Simulation summary

clean m-HfO2(-111), surface Hf atom (bonded to 6 O, and to N of the adsorbate; 0.8 Å below the adsorbate-free surface's top heavy atom; one of 2 alike) beside intact adsorbed ZrCp(NMe2)3, coverage 0.76 per nm²; HSE06 ΔSCF on r2SCAN+rVV10 geometries (remark: its lab check passed, but had no case like this; less sure for a transition metal in a compound); Hf 4f7/2 core-level shift with respect to the substrate line -0.23 eV